At the r2SCAN+rVV10 level, one CH4 molecule on free-standing monolayer h-BN with a ten-atom hole (two fused rings) whose 8 rim atoms each carry one H (TS geometry for translocation, relaxed defect not the same on both sides, one termed the upper side) shows a height of its centre of mass above the sheet's mid-plane of 0.12 Å, a lateral distance of its centre of mass from the defect's centre of 0.24 Å, a Bader charge of the molecule of -0.01 e, a shortest distance from the molecule's H to the sheet's H of 1.89 Å, a shortest distance from the molecule's C to the sheet's H of 2.45 Å and a shortest distance from the molecule's H to the sheet's B of 2.54 Å.